Computed values

At the r2SCAN level, tetragonal La2FeSb4 [P-42_1m] shows a total magnetic moment per atom of 0.00 μB per atom.